Simulation summary

With r2SCAN, we obtain for a substitutional W impurity at the Ta site (WTa) (next to 5 As, 3 P and 3 Ta) in Ta3MoAs4P4 (space group Cm) (1 in 9) an electronic DOS in a window of about ±0.4 eV centered on the Fermi energy of 0.332 states/eV per atom.
With r2SCAN+SOC, we obtain for N substituting for C (next to 5 Hf and 1 Mo) in Hf3MoC4 (space group P-1) (1 in 16) an electronic DOS in a window of about ±0.4 eV centered on the Fermi energy of 0.310 states/eV per atom.
With PBEsol, we obtain for a neutral As monovacancy (VAs) in SrRh6SiAs3 (space group P-6m2) (33-atom cell) an electronic DOS in a window of about ±0.4 eV centered on the Fermi energy of 0.461 states/eV per atom.
Calculations on SrAg8Ga4 intermetallic (space group C2/m) with PBEsol yield an electronic DOS in a window of about ±0.4 eV centered on the Fermi energy of 0.307 states/eV per atom.
Calculations on neutral interstitial Ca (Ca_i) in SrCa2Zn2Si2 (strontium calcium zinc silicide) (space group R-3m) (28-atom cell) with r2SCAN-L yield an electronic DOS in a window of about ±0.4 eV centered on the Fermi energy of 0.427 states/eV per atom.
Calculations on a substitutional Ti impurity at the W site (TiW) (site 2 of 2) in W3Cr2N5 (tungsten chromium nitride) (space group P-6m2) (1 in 12) with r2SCAN+SOC yield an electronic DOS in a window of about ±0.4 eV centered on the Fermi energy of 0.668 states/eV per atom.
With PBEsol, we obtain for a substitutional Nb impurity at the Ti site (Nb_Ti) in TiV2Sn intermetallic (space group P42/mmc) (25% Nb) (remark: doubtful: the cells may differ in a second way, such as a distortion that only some of them made, so their differences needn't come from the stated change) an electronic DOS in a window of about ±0.4 eV centered on the Fermi energy of 1.313 states/eV per atom.
Calculations on Ni3AgAl4 intermetallic (space group P4/mmm) with PBEsol yield an electronic DOS in a window of about ±0.4 eV centered on the Fermi energy of 0.356 states/eV per atom.
With r2SCAN, we obtain for Si5CGe4 (space group P1) an electronic DOS in a window of about ±0.4 eV centered on the Fermi energy of 0.044 states/eV per atom.
With PBEsol, we obtain for neutral Mg on the Ag site (MgAg) in Mg4La5Ag intermetallic (space group P4/mmm) (40-atom cell) an electronic DOS in a window of about ±0.4 eV centered on the Fermi energy of 1.018 states/eV per atom.
With LDA, we obtain for Ti2CoIr3 (space group Pmn21) an electronic DOS in a window of about ±0.4 eV centered on the Fermi energy of 0.794 states/eV per atom.
Calculations on a substitutional Fe impurity at the Pt site (FePt) (site 2 of 4) in PtSeTe (space group P3m1) (25% Fe) with optB88-vdW yield an electronic DOS in a window of about ±0.4 eV centered on the Fermi energy of 0.592 states/eV per atom, a spin polarisation of the electronic states near the Fermi level of -20.28 %, a total spin moment per cell of 2.502 μB and a max. atomic spin moment m_s of 2.403 μB.